DFT results

Within PBE+D4, the (100) surface of BiCuSeO [P4/nmm] (5.8 Å film) (remark: doubtful: it includes the strain energy of another functional's geometry) is found to have a surface energy of 0.86 J/m2.

Within HSE06@PBE, a (0001) film of SiO2 (about 9 Å thick, with Se for the outermost O) is found to have an ionization energy of 7.17 eV.

Within DFT (PBE), a (100) slab of B31 manganese monophosphide (7.8 Å thick film) is found to have a density of states within about 0.2 eV of the Fermi level of 0.668 states/eV per atom, a spin polarisation near the Fermi level of -14.39 % and a largest spin moment on one atom of 2.426 μB.

A (110) slab of zinc-blende gallium(III) antimonide (13.2 Å thick film) was studied in PBE+D3(BJ) (remark: doubtful: it includes the strain energy of another functional's geometry), where its surface energy equals 0.66 J/m2.